Computed values

GaTeCl in Pnnm; DFT (LDA); electron effective mass 0.25 m₀
NbTa3O8 in P4/mmm, In substituting for Nb, 1 in 4; RPBE; DOS within ~0.4 eV of E_F 0.363 states/eV per atom
MoFeP(100) surface in Pnma, 8.8 Å thick film; DFT-PBE (remark: doubtful); DOS within ~0.2 eV of E_F 1.085 states/eV per atom
zinc germanium dinitride in R-3m; DFT-PBE; lattice parameter a 2.991 Å; lattice parameter c 15.28 Å; ρ 6.987 g/cm³; mean distance to the closest neighbouring atom 2.102 Å; shortest interatomic contact 2.054 Å
Al5InN2P4 in Pm; DFT (r2SCAN); mean nearest-neighbour distance of In 2.230 Å; mean nearest-neighbour distance of Al 2.017 Å
IrRu2NiGe2(001) surface in P-4m2, 12.5 Å thick film; DFT-PBEsol; work function Φ 4.66 eV
MgZn2Se3 in P3m1; GLLB-SC; calculated bandgap 2.72 eV
GaAlP2 in Pm; MACE-MPA-0 (machine-learned potential); formation energy -0.53 eV per atom
HfTi3Si4 in Pmmm; DFT-PBEsol; lattice parameter a 3.650 Å; b 4.263 Å; lattice parameter c 7.638 Å; ρ 6.070 g/cm³; mean distance to the closest neighbouring atom 2.623 Å; mean interatomic distance between hafnium and its 12 nearest neighbouring atoms 2.794 Å
NbMoS4 in Pmn21; DFT-PBE; formation energy -0.71 eV per atom
Ag2TaNbO6(11-20) surface in R-3, 5.5 Å thick film; MACE-MPA-0 (machine-learned potential); E_surf 0.39 J m⁻²
HfZrSn2O8 in Pmm2; MACE-MPA-0 (machine-learned potential); atomic volume 21.2 Å^3/atom